First-principles data

Compound, Space group, Method, Energy relative to competing phases [meV per atom], Total DOS at the Fermi energy [per eV per atom]
Mg2Ni9Ge8, P-31m, DFT-r2SCAN, 34, 0.28